AgH$_2$Li (#31) by DFT-PBE → hole mass (harmonic mean over directions) 0.401 m_e, shear modulus (Hill average) 22.16 GPa, Young's modulus (Hill average) 56.94 GPa, Poisson's ratio (Hill average) 0.285, longitudinal speed of sound in a polycrystal 4.026 km/s
PbHgSSe (R3m) by DFT-PBEsol (remark: doubtful: it includes the strain energy of another functional's geometry) → energy of formation -0.20 eV per atom